First-principles data

compound & case & theory & remark & result \\
\hline
clean zincblende ZnS(110) & etch step HF(g) → F (on 1 Zn) + H (on 1 S), with the surface's Zn-S parted (HF splitting its H-F bond, starting over Zn and S), 1.22 nm² supercell & r²SCAN+rVV10 & not checked against measurements; the product is barely a minimum & Ea,rev 0.00 eV \\
(111) surface of silicon with every outermost atom terminated by a single bromine atom & etch step (*Si)3SiBr + HF(g) → (*Si)2SiBrF + *SiH (HF breaking the Si-Si back bond), cell area 1.15 nm² & rev-vdW-DF2//r²SCAN+rVV10 & r2SCAN+rVV10 missed its lab check on barriers; a higher saddle may lie on the way; other bonds change too; the product probably lies well above its usual form & activation energy of the reverse reaction 1.46 eV \\
(110) face of GaSb with no preadsorbed species & etch step *SbH2 + *SbH → *Sb + SbH3(g) (SbH3 forming from SbH2 and a neighbouring SbH; once the site has reacted with 3 HBr), cell area 1.58 nm² & rev-vdW-DF2//r²SCAN+rVV10 & not checked against measurements; other bonds change too; the initial surface may have a lower form; the path doesn't form the gaseous product & reverse activation energy relative to the adsorbed products 0.31 eV \\
vacant O site near the junction of GeO2 with the (001) surface of Ge & 2.1 Å into the amorphous GeO2 from interface 1, total charge 0, reaction: Ge-Ge + HF → Ge-F + H-Ge & HSE & one path at one site in one model; not checked against measurements & activation energy of the reverse reaction 1.60 eV \\
TiN(111) terminated by a full NH layer at the next N lattice sites & reaction N-H* + WF6 → N-WF5* + HF (first ligand exchange), 0.93 nm² supercell & r²SCAN+rVV10 & this method missed its lab check on barriers; a higher saddle may lie on the way; a lower path may exist; a structure isn't fully relaxed & reverse activation energy from the adsorbed products 0.19 eV \\
an O vacancy near the interface of amorphous Al2O3 on ZnO(11-20) & 2.1 Å into the amorphous Al2O3 from interface 1, total charge +2, reaction: H in the O vacancy + H on a nearby anion → the vacancy + H2 & r²SCAN & one path at one site in one model; only one step of a longer route, starting from an intermediate; not checked against measurements & activation energy of the reverse reaction 0.41 eV \\
GaN(10-10) surface without adsorbates & reaction WF6 → WF5* + F* (dissociative adsorption), 0.99 nm² supercell & rev-vdW-DF2//r²SCAN+rVV10 & r2SCAN+rVV10 missed its lab check on barriers; a higher saddle may lie on the way; the saddle covers only a later part of the step; the saddle covers only part of the step & reverse reaction barrier 0.09 eV \\
amorphous Si3N4 with 4.3 NH2 and 4.3 NH per nm² & reaction NH2* + H2S → SH* + NH3 (surface group's replacement), 1.16 nm² cell & RPBE//r²SCAN+rVV10 & not checked against measurements; a higher saddle may lie on the way; its edge-sharing tetrahedra may be unusually reactive; one patch of a glass that a learned potential made; the by-product is still bonded & reverse activation energy relative to the adsorbed products 0.15 eV \\